With DFT-PBEsol, we obtain for the (010) surface of CdHgZn2Te4 (Cm) (4.4 Å film) a calculated bandgap energy of 2.24 eV.
With PET-MAD-S 1.6 (machine-learned potential), we obtain for the V_Ti^{0} defect (site 2 of 2) in Ti8AlC4 (I4/m, no. 87) (26-atom simulation cell, with respect to the elemental phases) an E_form of 4.75 eV.
With DFT-HSE06, we obtain for the (100) face of CaAg2Sn (Pmmn, no. 59) (12.2 Å thick film) a work function of 3.75 eV.
Calculations on Sc2Mn3Zn2Cd2 (Fmm2) with SevenNet-0 (machine-learned potential) yield a ΔH_f of -0.13 eV/atom.
With BEEF-vdW, we obtain for the (010) face of Mg2ZrIr3 (Cmmm, no. 65) (13.4 Å thick film) a DOS within ~0.2 eV of E_F of 0.547 states/eV per atom.
Calculations on the S_O defect (site 2 of 3) in NaGeSbO5 (C2/c, no. 15) (1 in every 20 substituted) with PBE0 yield a calculated largest gap near E_F of 3.905 eV and a calculated occupied-unoccupied gap of 3.905 eV.
Calculations on the Pd_Sn defect in Ti2Sn (P63/mmc, no. 194) (1 in every 12 substituted) with PET-OMat-S (machine-learned potential) yield a ΔE_sub of 0.14 eV.
Calculations on a neutral N interstitial in ZrTiN (C2/m) (36-atom cell, from the pure elements) with r2SCAN+SOC (remark: doubtful: it includes the strain energy of another functional's geometry) yield an E_form of -3.83 eV.
Calculations on Y6Pd3In22Sn2 (P1, no. 1) (small pair separation) with PET-MAD-S 1.6 (machine-learned potential) yield a pair interaction energy (negative = attractive) of 0.094 eV.
Calculations on the Co_Fe defect in MnFe2Ga3 (Cmmm, no. 65) (1 in every 12 substituted) with DFT-r2SCAN yield a DOS within ~0.4 eV of E_F of 0.391 states/eV per atom, a degree of spin polarisation around E_F of 3.45 %, a net spin magnetization integrated over the cell of 0.571 μ_B and a maximum atom-resolved spin moment of 3.369 μ_B.
With DFT-PBEsol, we obtain for the (100) face of BaAl2S4 (I422, no. 97) (11.5 Å thick film) a calculated direct band gap of 3.469 eV. Experiment gives bulk BaAl2S4 (cubic, Pa-3) a band gap of 4.1 eV.
Calculations on G-phase Ti6Ni7Al16 with DFT-r2SCAN yield a DOS within ~0.4 eV of E_F of 0.381 states/eV per atom.
With r2SCAN+SOC, we obtain for the (11-20) face of TaVMoC2 (R3m, no. 160) (7.6 Å thick film) a DOS within ~0.2 eV of E_F of 0.658 states/eV per atom.
Calculations on a nanosheet of InGaSe2 (P3m1, no. 156) (1-layer-thick film) with r2SCAN+D3(BJ) yield a conduction-band effective mass of 0.17 m₀.
Calculations on BaInO3 (Pm-3m, no. 221) with DFT-HSE06 yield a DOS within ~0.4 eV of E_F of 0.599 states/eV per atom.
Calculations on YSc3Rh4Te4 (P-43m, no. 215) with DFT-PBEsol yield a cell volume per atom of 20.8 Å3/atom.
Calculations on Co2Ni3 (I4/mmm) with WC yield a net spin moment of 1.07 Bohr magnetons per atom.
Calculations on the (010) surface of Sc5GaN6 (C2/m) (4.7 Å film) with DFT (LDA) (remark: doubtful: it includes the strain energy of another functional's geometry) yield a surface formation energy of 3.35 J/m2.
With DFT-HSE06, we obtain for the V_Hf^{0} defect in HfTiRh6 (P4/mmm, no. 123) (32-atom simulation cell) a DOS within ~0.4 eV of E_F of 0.651 states/eV per atom.
Calculations on the (110) face of ZrNbRu2 (Fm-3m, no. 225) (6.7 Å thick film) with PET-OMAD-S (machine-learned potential) yield a surface formation energy of 2.05 J/m2.
Calculations on the (001) surface of Hf2ZrCN2 (Immm) (9.7 Å film) with optB88-vdW (remark: doubtful: it includes the strain energy of another functional's geometry) yield a surface formation energy of 3.10 J/m2.
With DFT-r2SCAN, we obtain for the V_Nb^{0} defect (site 1 of 2) in TaNb5Ir2 (P-4m2, no. 115) (32-atom simulation cell) an avg. 1NN radial relaxation around the defect (+ outward, − inward) of -0.031 Å and a maximum atomic displacement in the host lattice of 0.146 Å.
Calculations on the V_Co^{0} defect in WMoIr3Co3 (P-6m2, no. 187) (24-atom simulation cell) with optB88-vdW (remark: doubtful) yield a net spin magnetization integrated over the cell of 2.933 μ_B.
With MACE-MPA-0 (machine-learned potential), we obtain for Ni7PdCu4Sn4 (Pmmm, no. 47) an incompressibility of 142 GPa.